Simulation summary

We ran r2SCAN with half a core hole on an O atom (neighbours Ga at 1.83 Å (which has 4 O), In at 2.11 Å (5 O), In at 2.19 Å (6 O)) in a-InGaO (In:Ga = 3:1) (quenched structure 1, no defects, broadening of 1 eV, energy axis shifted so the ZnO peak matches experiment) (remark: not checked against measurements; a learned potential made the glass) and found that its O K-edge absorption cross section at the 1st of 3 peaks is 1.27 Mb, its O K-edge XAS peak cross-section (peak 2 of 3) is 0.96 Mb and its O K-edge XANES peak cross-section (peak 3 of 3) is 0.93 Mb. When interstitial boron (B$_{\mathrm{i}}$) in WSi$_{2}$ (I4/mmm) is calculated with RPBE + defect scattering theory (remark: not checked against measurements; only the initial slope, as a whole at.% may add far less; may not be converged with the cell's size), the direction-averaged residual resistivity per atomic percent in the dilute limit is 56.5 μΩ cm per at.%. We ran HSE06 on r2SCAN geometries on an H atom (neighbours Ga at 1.57 Å (which has 4 O); nearest O at 2.47 and 2.63 Å) at an O vacancy holding one H (charge 0; as H on metal; the missing O was bonded to 2 Ga; nearest metals Ga at 1.8 Å, Ga at 2.5 Å, Zn at 2.7 Å, Ga at 2.8 Å and Zn at 3.0 Å) in amorphous In-Ga-Zn-O (In:Ga:Zn = 1:4:1) (remark: a learned potential made the glass; this form is never the stable one in HSE06) and found that its s contribution to the local spin moment in the PAW sphere is 0.002 electrons. We ran DFT-r2SCAN on an O atom (bonded to 2 In and 1 Zn; 3.27 Å from the defect) at interstitial H (charge +1; as a hydroxyl; nearest metals In at 2.5 Å, In at 2.7 Å, In at 2.7 Å, Zn at 2.8 Å and Zn at 3.0 Å) in amorphous In-Ga-Zn-O (In:Ga:Zn = 5:1:6) (remark: not checked against measurements; a learned potential made the glass; without the cell's charged background, about 0.2 eV higher per unit of positive charge; with the core hole its sign may differ) and found that its O 1s binding energy shift without final-state effects, relative to the O average in the defect-free film is -0.19 eV and its initial-state contribution to the O 1s binding energy shift, referenced to the same atom with no defect present is 0.01 eV. We ran r2SCAN+rVV10 on the etch step (*O)3Si(CF3) + HCl(g) → (*O)2SiCl(CF3) + *OH (HCl breaking the Si-O back bond) on (101)-oriented α-cristobalite SiO$_{2}$ with 4.9 single surface silanol groups per square nanometer (simulation cell of 1.63 nm²) (remark: this method missed its lab check on barriers) and found that its E(TS) − E(adsorbed reactants) is 1.65 eV, its E$_{TS}$ (relative to separated reactants) is 1.24 eV and its back-reaction barrier is 0.98 eV. We ran DFT (LDA) on Se-doped wurtzite ZnO (8.33% anion substitution) (unstrained Zn$_{48}$O$_{44}$Se$_{4}$ supercell) (remark: the same calculation in r2SCAN+rVV10 missed its lab check) and found that its ε∞ (E ⊥ c) is 5.41 and its ion-clamped dielectric constant parallel to c is 5.65. We ran DFT (LDA) on Ruddlesden-Popper Sr2ZrO4 (stress-free, space group P42/ncm, the ideal Ruddlesden-Popper cell's axes a ≤ b, single domain at 0 K and fixed strain) and found that its ε$_{a}$(0) is 25.2, its static ε$_{r}$ along b is 25.2 and its static ε$_{r}$ along c is 14.6. We ran r2SCAN+rVV10 on β-Si$_{3}$N$_{4}$(0001) with 6.0 F and 6.0 NH per nm² and adsorbed HfCl$_{4}$ (molecular adsorption, coverage 0.67 nm⁻²) and found that its adsorption-induced deformation energy of the surface is 0.07 eV, its ΔE$_{def}$ of the adsorbate is 0.20 eV, its adsorbate-surface interaction energy relative to the deformed fragments is -0.93 eV, its dispersion component of the adsorption energy from the nonlocal correlation functional is -0.39 eV, its zero-point energy change upon adsorption (ΔZPE) is 0.02 eV and its highest adsorbate harmonic frequency is 388 cm-1. We ran r2SCAN on r2SCAN+rVV10 geometries on the adsorbed product of the step SiMe3Cl → SiMe3* + Cl* on bare monoclinic HfO2(-111) (coverage 0.76 per nm²) (remark: the product may have lower forms) and found that its adsorbate-induced vacuum level shift relative to the adsorbate-free surface is 0.08 eV. We ran rev-vdW-DF2 on an ordered monolayer of the phosphonic acid C12H27O3P (R-PO(OH)2 → RPO3H* + ½ H2, R = dodecyl) on clean Cu(111) (4.55 molecules/nm², 1 per cell) (remark: not checked against measurements) and found that its reaction energy per molecule relative to the uncoated surface and gas-phase molecules (negative = favorable) is -2.24 eV, its areal reaction energy ΔE/A (uncoated surface and gas as reference, ΔE < 0 favorable) is -10.2 eV/nm² and its substrate workfunction (WF) before SAM deposition is 5.06 eV. We ran rev-vdW-DF2 on solid Zr(C8H13O3)4 (C8H13O3 has SMILES CC([O-])=CC(=O)OC(C)(C)C) (molecular crystal, space group I41/a, 2 formula units per primitive cell) (remark: this method missed its lab check on differences between like compounds; this functional's sublimation energies depend on the pseudopotentials) and found that its sublimation energy at 0 K without ZPE is 198.4 kJ/mol, its enthalpy change on sublimation at 298 K is 194.2 kJ/mol, its E$_{coh}$ (relative to isolated molecules at the in-crystal geometry) is 203.1 kJ/mol and its ΔE$_{intra}$ (crystal conformation → relaxed gas-phase conformation) is -4.6 kJ/mol. When vacancy-mediated migration of gold in Al$_{3}$Sc (Pm-3m) (substitutional on the Al site, paired with an Al vacancy, chemical potentials limited by the elemental phases or spontaneous vacancy formation, competing compounds neglected) is calculated with DFT-r2SCAN (remark: this method missed its lab check; diffusion in real samples may be far faster), the activation energy of diffusion with equilibrium vacancies, Al-rich is 2.68 eV and the activation energy of diffusion with equilibrium vacancies, Sc-rich is 2.03 eV. We ran HSE06 on r2SCAN geometries on an O atom (bonded to 3 Ga at 1.83 to 2.07 Å) in amorphous In-Ga-Zn-O (In:Ga:Zn = 1:3:2) (defect-free, melt-quenched sample 1) (remark: such values missed their lab check; a learned potential made the glass) and found that its oxygen-17 quadrupolar coupling C_Q is 5.58 MHz. When F on O's site in amorphous Ga-Zn oxide (Ga:Zn = 1:1) (at an O site originally bonded to Ga at 1.80 Å, Ga at 1.83 Å, Zn at 1.95 Å) is calculated with DFT-HSE06 (remark: a learned potential made the glass; not checked against measurements; one site in one model), the energy of reaction of ½F$_{2}$ with the oxygen vacancy of charge 0 to give a filled site of charge +1 (Fermi level at the bottom of the conduction band, negative if energetically favourable) is -3.68 eV and the energy of reaction of ½F$_{2}$ with the oxygen vacancy of charge +2 to give a filled site of charge +1 (Fermi level at the bottom of the conduction band, negative if energetically favourable) is -5.08 eV. We ran rev-vdW-DF2 on the reaction CO2* → CO* + O* on Ir(111) precovered with 3.9 CH per nm² (1.03 nm² cell) (remark: this method missed its lab check on clean surfaces' barriers) and found that its barrier height from the adsorbed reactant to the transition state is 0.78 eV, its reverse barrier height, E$_{b}$,rev, from products at infinite separation on the surface is 1.12 eV, its apparent activation energy relative to the gas-phase reactant is 0.56 eV and its change in apparent activation energy relative to the clean surface, both measured from the gas phase is 0.25 eV. We ran DFT-r2SCAN on Zn migration by the vacancy mechanism in TiN (Fm-3m) (on N's site, paired with a vacancy of N) (remark: not checked against measurements; activation energies built on it missed their lab check) and found that its E$_{m}$ (3D) is 2.86 eV and its highest saddle-point energy for solute jumps, relative to the most stable solute–vacancy pair is 2.18 eV.